Calculated properties

Within r2SCAN, TiCo2Si6 (P-3m1) is found to have a heat of formation of -0.38 eV/atom. Within r2SCAN+D4+SOC, Rb<sub>2</sub>SrCdAs<sub>2</sub> (P-4m2) is found to have a heat of formation of -0.76 eV/atom. Within PBEsol, Ba<sub>3</sub>RuS<sub>6</sub> (R-3c) is found to have a heat of formation of -1.23 eV/atom. CuScSe2 (P3m1) was studied in r2SCAN, where its heat of formation equals -1.29 eV/atom. Within MACE-MPA-0 (machine-learned potential), MoIrAu (P2<sub>1</sub>/m) is found to have a heat of formation of 0.08 eV/atom. Within PBEsol, Hf2Ir2Co2InSn (P-4m2) is found to have a heat of formation of -0.44 eV/atom. CoNi3Ge2 (P3m1) was studied in PBEsol, where its heat of formation equals -0.30 eV/atom. Within PBEsol, HgSnBi<sub>2</sub> (Pm-3m) is found to have a heat of formation of 0.06 eV/atom. La2TiZnTa2O2 (P-4m2) was studied in GAM, where its heat of formation equals -0.23 eV/atom. Within SevenNet-0 (machine-learned potential), La<sub>2</sub>NiAgGe<sub>4</sub> (Amm2) is found to have a heat of formation of -0.66 eV/atom. Ti<sub>3</sub>MoCu<sub>2</sub> (P-3m1) was studied in PBEsol, where its heat of formation equals -0.09 eV/atom. Ta<sub>2</sub>NbS<sub>6</sub> (P-31m) was studied in rev-vdW-DF2, where its heat of formation equals -1.19 eV/atom.